Computed values

glassy SiN:H (43 at.% Si, 31 at.% N and 26 at.% H, ρ = 1.986 g/cm³) by r²SCAN+rVV10 (remark: a learned potential made the glass) => hydrostatic pressure -2.1 GPa
amorphous B49H30N21 at 2.651 g/cm³ by r²SCAN+rVV10 (remark: a learned potential made the glass; the glass is under strong stress) => hydrostatic pressure 30.1 GPa
glassy SiC0.065N0.234 (ρ = 2.630 g/cm³) by r²SCAN+rVV10 (remark: a learned potential made the glass) => hydrostatic pressure 1.5 GPa
glassy SiN0.786 (ρ = 2.637 g/cm³) by r²SCAN+rVV10 (remark: a learned potential made the glass) => hydrostatic pressure -3.2 GPa
glassy BC:H (30 at.% B, 60 at.% C and 10 at.% H, ρ = 1.807 g/cm³) by r²SCAN+rVV10 (remark: a learned potential made the glass) => hydrostatic pressure -1.1 GPa
glassy SiBN:H (30 at.% Si, 15 at.% B, 40 at.% N and 15 at.% H, ρ = 2.541 g/cm³) by r²SCAN+rVV10 (remark: a learned potential made the glass) => hydrostatic pressure 1.2 GPa
glassy SiN:H (83 at.% Si, 7 at.% N and 10 at.% H, ρ = 2.344 g/cm³) by r²SCAN+rVV10 (remark: a learned potential made the glass) => hydrostatic pressure 1.7 GPa
glassy SiC:H (17 at.% Si, 62 at.% C and 21 at.% H, ρ = 2.788 g/cm³) by r²SCAN+rVV10 (remark: a learned potential made the glass; the glass is under strong stress) => hydrostatic pressure 15.2 GPa